DFT results

r²SCAN+SOC predicts that a Pd atom occupying a Rh lattice site in V4Rh4Co [I4/mmm] (1 in 12) (remark: doubtful: it includes the strain energy of another functional's geometry) has a substitution energy of 0.61 eV. DFT (r2SCAN) gives a Si atom occupying a Ge lattice site in Y4Ge2N [I4/mmm] (1 in 10) a density of states within about 0.4 eV of the Fermi level of 0.577 states/eV per atom. hybrid DFT (HSE06) gives Co3Si4 [C2/m] an energy of formation of -0.09 eV per atom. rVV10 gives a Sb atom occupying a Se lattice site in ordered PtS1.6Se0.4 [P-3m1] (1 in 6) a substitution energy of 0.63 eV.